Ti6InGe (Amm2) | r²SCAN | volume scaling exponent of the magnetic moment: 3.65 | bulk modulus B: 113 GPa
tetragonal ScRhPt₆ (#123) | r²SCAN | volume scaling exponent of the magnetic moment: 2.55 | bulk modulus B: 234 GPa
tetragonal VPt₆Ga (#123) | r²SCAN | volume scaling exponent of the magnetic moment: 1.48 | bulk modulus B: 246 GPa
cubic VMn₂Co (#225) | r²SCAN | volume scaling exponent of the magnetic moment: 0.99 | bulk modulus B: 140 GPa